Computed values

## Fe₃Co₅ (Cmmm)
DFT-r2SCAN results
particle elongation (Gibbs–Wulff construction): 1.015
degree of flatness of the equilibrium particle shape: 1
mean specific surface energy of the Wulff polyhedron: 2.63 J/m^2
formation energy of a 5-nanometer particle: 0.083 eV per atom
ECS sphericity: 0.95